Calculated properties

According to r²SCAN, hexagonal elpasolite Cs₂NaAlF₆ has a mean Bader basin volume (Cs) of 32.0 Å³, a mean Bader basin volume (Na) of 8.1 Å³, a mean Bader basin volume (Al) of 3.0 Å³ and a mean Bader basin volume (F) of 14.7 Å³.

According to r²SCAN, ordered PdIn₀.₂₅Al₀.₇₅ [No. 166] has a mean Bader basin volume (Pd) of 20.9 Å³, a mean Bader basin volume (In) of 15.7 Å³ and a mean Bader basin volume (Al) of 7.1 Å³.

According to r2SCAN+U, SrLaMnWO₆ [No. 82] has a mean Bader basin volume (Sr) of 16.3 Å³, a mean Bader basin volume (La) of 18.5 Å³, a mean Bader basin volume (Mn) of 9.2 Å³, a mean Bader basin volume (W) of 9.5 Å³ and a mean Bader basin volume (O) of 13.0 Å³.

According to r2SCAN+U, FeAlO3 [Pna21] has a mean Bader basin volume (Fe) of 7.7 Å³, a mean Bader basin volume (Al) of 3.4 Å³ and a mean Bader basin volume (O) of 12.8 Å³.

At the r2SCAN+rVV10 level, C₉H₁₉ClN₂O₂S₂Si [No. 7] shows a mean Bader basin volume (N) of 10.7 Å³, a mean Bader basin volume (H) of 6.1 Å³, a mean Bader basin volume (Si) of 4.2 Å³, a mean Bader basin volume (C) of 8.8 Å³, a mean Bader basin volume (O) of 14.8 Å³ and a mean Bader basin volume (S) of 31.7 Å³.

At the r²SCAN level, MgTiAu6 [C2/m] shows a mean Bader basin volume (Mg) of 5.6 Å³, a mean Bader basin volume (Ti) of 10.1 Å³ and a mean Bader basin volume (Au) of 20.2 Å³.

At the r²SCAN level, Y₂Cr₂Ge₂C [No. 12] shows a mean Bader basin volume (Y) of 15.3 Å³, a mean Bader basin volume (Cr) of 13.0 Å³, a mean Bader basin volume (Ge) of 24.5 Å³ and a mean Bader basin volume (C) of 15.9 Å³.

At the r²SCAN level, Zr₃PtCu₂Al₃ [No. 189] shows a mean Bader basin volume (Zr) of 15.0 Å³, a mean Bader basin volume (Pt) of 32.4 Å³, a mean Bader basin volume (Cu) of 22.8 Å³ and a mean Bader basin volume (Al) of 9.8 Å³.